crystal  system  functional  ¹⁴N HFC principal value A_ii (lowest in magnitude) [MHz]  nitrogen-14 hyperfine interaction tensor eigenvalue with the middle absolute value [MHz]  largest-magnitude principal value of the ¹⁴N hyperfine tensor [MHz]  core spin-polarisation contribution to the ¹⁴N Fermi contact term [MHz]
beta-N4Si3  C–vacancy complex (C_Si–V_N), charge -2, spin 1/2, on the N site with 3 Si at a mean 1.74 Å, about C1 symmetry, nucleus: N with 2 Si at 1.62 Å, 2.71 Å from the atom with the most spin  HSE06  7.68  7.72  10.6  -0.58